## C vacancy near the interface of SiO2 on 4H-SiC(11-20), 2.2 Å into the 4H-SiC from interface 2, at a site bonded to 4 Si
HSE06 results
remark: one site in one model; the defect moves or rebonds away from this site; this method missed its lab check; includes rebonding
optical charge-transition level from charge +2 to +1, relative to the 4H-SiC VBM: 2.81 eV
E(q = +1, geometry of q = +2) − E(q = +1, relaxed geometry): 2.72 eV
configuration-coordinate difference ΔQ between the +2 and +1 charge states: 6.9 amu^½ Å